First-principles data

Calculations on monoclinic Sn₂CdBeSb₃As (Cm) with DFT (r2SCAN) yield a mean distance from As to its nearest neighbour of 2.264 Å and a mean distance from Sb to its nearest neighbour of 2.465 Å.

With DFT (r2SCAN), we obtain for Ba4Hg2BiAsSb2 (Pm) a mean distance from As to its nearest neighbour of 2.673 Å and a mean distance from Bi to its nearest neighbour of 3.050 Å.

With rVV10, we obtain for monoclinic Sb₃AsO₂S₄ (Cm) a mean distance from As to its nearest neighbour of 1.778 Å and a mean distance from Sb to its nearest neighbour of 2.296 Å.

With DFT (r2SCAN), we obtain for monoclinic ordered Sr₂ZnSb₀.₅As₀.₅Bi (Cm) a mean distance from As to its nearest neighbour of 2.439 Å and a mean distance from Sb to its nearest neighbour of 2.614 Å.

With DFT (r2SCAN), we obtain for In4BAs3Sb2 (Cm) a mean distance from As to its nearest neighbour of 2.447 Å.